near-interfacial H_i defect in the a-Al2O3/single-layer WSe2 heterostructure, 0.4 Å from interface 2 on the monolayer WSe2 side, q = +1: bonded to 1 O, q = -1: bonded to 1 Al by r²SCAN+rVV10 (remark: one site in one model; shallow levels aren't counted; includes a wider rearrangement of the stack; its depth differs with its charge) => equilibrium charge state at E_F = E_VBM of monolayer WSe2 1 e, ground-state defect charge q with ε_F at the monolayer WSe2 conduction-band minimum -1 e